First-principles data

| Crystal | Space group | Case | Theory | Remark | Result |
|---|---|---|---|---|---|
| cubic Mo | Im-3m | W on Mo's site at the 1/2⟨111⟩ screw dislocation, 1/2⟨111⟩ dislocation, line along ⟨111⟩, one defect every 8.1 Å along the dislocation | r²SCAN on PBEsol geometries | this method missed its lab check in other metals; only the best place tried, as it's hardly bound or is repelled | Eb to the dislocation, positive if attractive 0.00 eV |
| cubic Si | Fd-3m | interstitial Ni at the Frank partial of interstitial type, Burgers vector 1/3⟨111⟩, line along ⟨110⟩, fault plane (111), core structure: 5/7 ring, with every atom fourfold, one defect per 15.4 Å of line | r2SCAN meta-GGA | this method missed its lab check | Eb to the dislocation (Eb > 0 attractive), EF − E_VBM = 0.16 eV 0.79 eV; Eb to the dislocation (Eb > 0 attractive), EF − E_VBM = 0.42 eV 0.79 eV |
| cubic GaAs | F-43m | interstitial Cu at the As core of the 30° Shockley partial, Burgers vector 1/6⟨112⟩, line along ⟨110⟩, glide plane (111), core structure: glide set, with its core atoms paired along the line, one defect per 16.0 Å of line | r2SCAN meta-GGA | this method missed its lab check in Si; includes the potential of a charged line, which depends on the cell | Eb to the dislocation (Eb > 0 attractive), EF − E_VBM = 0.1 eV 0.57 eV; Eb to the dislocation (Eb > 0 attractive), EF − E_VBM = 0.65 eV 1.67 eV |
| SiC | P63mc | Mo on Si's site at the Si core of the basal 90° Shockley partial, 4H polytype, Burgers vector 1/3⟨1-100⟩, line along ⟨11-20⟩, glide plane (0001), core structure: glide set, with the double-period reconstruction, one defect per 12.3 Å of line | r2SCAN meta-GGA | this method missed its lab check in Si | segregation energy to the dislocation for charge state 0, sign chosen so that positive means attraction 1.11 eV; segregation energy to the dislocation for charge state +1, sign chosen so that positive means attraction 1.24 eV |
| hexagonal GaN | P63mc | B on Ga's site at the threading mixed (a+c) dislocation, b = 1/3⟨11-23⟩, line direction [0001], slip plane (1-100), lowest-energy core found, one defect every 10.4 Å along the line | HSE06 on r²SCAN geometries | the same calculation in r2SCAN missed its lab check in Si; may not be converged with the cell's size | segregation energy to the dislocation for charge state 0, sign chosen so that positive means attraction 2.61 eV |
| cubic W | Im-3m | P on W's site at the 1/2⟨111⟩ 71° mixed dislocation, Burgers vector b = 1/2⟨111⟩, ξ = ⟨111⟩, glide on (110), linear defect density of 1 per 8.2 Å | r²SCAN on PBEsol geometries | this method missed its lab check | Eb to the dislocation, positive if attractive 2.20 eV |
| cubic Cu | Fm-3m | P on Cu's site at the 1/2⟨110⟩ 60° dislocation, Burgers vector b = 1/2⟨110⟩, ξ = ⟨110⟩, glide on (111), linear defect density of 1 per 7.6 Å | RPBE on PBEsol geometries | the same calculation in r2SCAN missed its lab check | Eb to the dislocation, positive if attractive 0.25 eV |
| Ta | Im-3m | Rh on Ta's site at the 1/2⟨111⟩ edge dislocation, Burgers vector 1/2⟨111⟩, line along ⟨112⟩, glide plane (110), one defect per 8.0 Å of line | RPBE on PBEsol geometries | the same calculation in r2SCAN missed its lab check | Eb to the dislocation, positive if attractive 0.33 eV |